Computed values

Formula & Symmetry & Case & Method & Calculated widest DOS gap near the Fermi level E$_{F}$ [eV] & Calculated E$_{gap}$ (HOMO-LUMO) [eV] \\
\hline
La2 O4 Zn1 & P-1 & substitutional selenium impurity at the oxygen site ($\mathrm{Se_{O}}$) (site 4 of 4), 1 in 16 & rVV10 & 2.560 & 2.560 \\
ilmenite-type ZnGeO3 & R-3 & - & HSE06 & 4.364 & 4.364 \\